Computed values

[PBEsol on HSE06 geometries] cubic In2O3, complex formed by a F interstitial defect and Mo replacing In, charge 0, spin 1, on the In site with 6 O at a mean 2.19 Å, about C1 symmetry, nucleus: F with 1 Mo at 2.07 Å, 2 In at 2.23 to 2.31 Å and 2 O at 2.33 to 2.37 Å, part of the defect, 2.07 Å from the atom with the most spin: ∫(ρ↑ − ρ↓) dV over the atom's Voronoi cell = 0.030 electrons
[HSE06 ΔSCF on r2SCAN+rVV10 geometries] clean (10-10) surface of GaN, C atom (bonded to 3 H and Pt; C-Pt 2.04 Å; one of 2 alike) of intact adsorbed Pt(MeCp)Me3, surface concentration Γ = 1.01 nm⁻² (remark: not checked against measurements; partly dissociated, with a bond stretched by over 18%; at best metastable, as a reacted form is lower): core-level C 1s binding-energy shift (relative to C bonded to 3 H and Pt in gaseous Pt(MeCp)Me3) = -0.34 eV
[optB88-vdW//rev-vdW-DF2] O3* dissociation to O2* + O* on PF3/Ru(0001) with 2.9 PF3 species/nm², in-plane cell area 1.02 nm² (remark: the same calculation in rev-vdW-DF2 missed its lab check on clean surfaces' barriers; an adsorbed state may be short-lived; no saddle was found on the path): peak energy of the proposed pathway relative to the adsorbed products at infinite separation = 6.55 eV
[RPBE//rev-vdW-DF2] the reaction Si3H8* → SiH3SiH2SiH2* + H* on Si-terminated MnP-type RhSi(011) (axes b < a < c) precovered with 10.1 F per nm², 1.58 nm² cell (remark: the layer has a lower arrangement that the search missed; the surface itself rearranges; counts from the reactant's rearranged layer; may include a further rebuilding of the surface; a lower path, on which other bonds change too, may exist; the barrier may be too low, as DFT didn't follow the whole path; any barrier to entering the layer is left out; DFT didn't follow the whole path): saddle-point energy with respect to the gaseous reactant = 0.92 eV